DFT results

formula, space group, case, method, remark, result
CaAg2TeSe4, Imma, -, r2SCAN+rVV10, doubtful: it includes the strain energy of another functional's geometry, E_f -0.57 eV/atom
(010)-oriented BaAg surface, "Pnma, #62", 4.9 Å thick, r2SCAN, -, surface formation energy 0.46 J/m²
Ge2ZrTiO6, R3m, "Li substituting for Ge (site 2 of 2), 1 in 6", WC, doubtful, net spin magnetic moment per cell 0.125 μ_B; largest on-site spin moment 0.067 μ_B
Ni6Zn2C, "Fm-3m, #225", "Al_Zn, 1 out of 8", SevenNet-0 (machine-learned potential), -, substitution energy -0.93 eV
Ta2W2Mo, R-3m, "Hf substituting for W, 1 in 14", HSE06, -, substitution energy 0.86 eV
TiCo2Al2, "I4/mmm, #139", -, PBEsol, -, largest on-site spin moment 1.314 μ_B
GaAlSb2, "Pmm2, #25", "neutral Al_Sb (site 1 of 6), 24 atoms/cell", HSE06, -, computed largest eigenvalue gap in the neighborhood of the Fermi level 0.771 eV; computed energy separation between the highest filled and lowest empty states 0.000 eV
BeCdZn2S4, "R3m, #160", "neutral Cu_i, pure-element reservoirs, 32-atom supercell", HSE06, doubtful: it includes the strain energy of another functional's geometry, E_f 2.75 eV
Al2GeSiO7, Cc, -, MS-B86bl, -, computed largest eigenvalue gap in the neighborhood of the Fermi level 4.889 eV; computed energy separation between the highest filled and lowest empty states 4.889 eV
MnFe2CoNi2, "P4/mmm, #123", -, r2SCAN, -, magnetic moment 1.95 μB/atom
Ca2CoIn8, "P4/mmm, #123", "neutral Va_Ca, 33 atoms/cell", r2SCAN, -, average outward breathing displacement of the defect's nearest neighbours -0.098 Å; maximum atomic displacement in the host lattice 0.175 Å
Zr8Ga3Co, "P422, #89", -, PBEsol, -, bulk modulus B 117 GPa
Hf4VC5, I4/mmm, "(001) surface, 11.2 Å film", PBEsol, -, surface formation energy 1.88 J/m²
(110)-oriented Mn2CoZn surface, "P4mm, #99", 6.0 Å thick, PBEsol, -, magnetic moment 1.45 μB/atom
PbSnRu2O6, "R3, #146", "vanadium replacing Ru (site 1 of 2), 1 out of 6", vdW-DF-cx, doubtful: it includes the strain energy of another functional's geometry, substitution energy -4.73 eV
CsRbNb2N4, "F-43m, #216", -, LDA, -, conduction-band effective mass 0.33 m₀
Mo2C, P-31m, "Ti substituting for Mo, 1 in 18", PBEsol, -, substitution energy -1.41 eV
MgZnSe2, "I-42d, #122", "Ag_Mg, 1 out of 8", PBEsol, -, substitution energy 3.01 eV
(010)-oriented Bi2InS4I surface, "C2/m, #12", 7.9 Å thick, HISS+SOC, -, ionization energy 6.92 eV
alpha-lanthanum metaborate, -, "As_O (site 1 of 3), 1 out of 36", r2SCAN, -, net spin magnetic moment per cell 1 μ_B; largest on-site spin moment 0.279 μ_B
davemaoite (monocalcium silicate), "Pm-3m, #221", "Re_Si, 1 out of 8", BLYP, -, substitution energy 4.73 eV
Rb2Hg2SnI4, "I4/mmm, #139", -, MACE-MPA-0 (machine-learned potential), -, lowest zone-center optical phonon frequency (negative if imaginary) 12.90 1/cm
MnFe4Al3, P4/mmm, "(110) surface, 7.9 Å film", PBEsol, -, electronic density of states near the Fermi level (within about 0.2 eV) 1.079 states/eV per atom; spin polarization ratio near the Fermi energy -13.55 %; largest on-site spin moment 2.088 μ_B
La2Cu2Ga, C2/m, -, HSE06, -, electronic density of states near the Fermi level (within about 0.4 eV) 0.685 states/eV per atom